Computed values

HSE gives the F-decorated V_N near the interface between Al2O3 and Al0.25Ga0.75N(0001) (1.5 Å into the Al0.25Ga0.75N from interface 1, the Ga face, (0001), of Al0.25Ga0.75N against Al2O3) (remark: one site in one model; the defect moves or rebonds away from this site; a lower state of another sort isn't counted; not checked against measurements) an energy gained by binding F, relative to interstitial F 5.1 Å into Al0.25Ga0.75N, for E_F at the Al0.25Ga0.75N valence-band edge of 4.13 eV.